compound & symmetry & functional & mean atomic volume [A^3/atom] \\
\hline
Hf$_2$NbGe & #123 & LDA & 17.9 \\